DFT results

At the r²SCAN level, AlMgNaH<sub>6</sub> (space group R3, no. 146) shows a ρ<sub>calc</sub> of 1.41 g/cm³ and a cohesive energy of the solid of 2.46 eV/atom.
At the GGA-PBE level, Ir<sub>4</sub>LiRbB<sub>4</sub> (space group P4/mmm, no. 123) shows a net magnetization of 0.00 μB per atom.
At the GGA-PBE level, Ca<sub>4</sub>BaSb<sub>3</sub> (space group P-31m, no. 162) shows a mean atomic volume of 36.1 Å^3/atom.
At the r2SCAN+rVV10 level, the (311) facet of RhAc (space group Fm-3m, no. 225) shows a work function of 2.52 eV.